First-principles data

Q: What does GAM give for Ga5Al3P5As3 (P3m1, trigonal)?
A: The theoretical direct band gap is 1.212 eV.